Calculations on cubic MgZr<sub>3</sub>As in Pm-3m with DFT (r2SCAN) yield a volume of 25.4 Å³/atom.
Calculations on tetragonal YSc<sub>2</sub>Al<sub>2</sub>N<sub>5</sub> in I4/mmm with DFT (r2SCAN) yield a density of 4.500 g/cm³, a mean distance to the nearest neighbour of 2.099 Å, a lattice constant a of 3.180 Å, a lattice constant c of 22.10 Å and a mean distance from the Al site to its 6 nearest neighbours of 2.222 Å.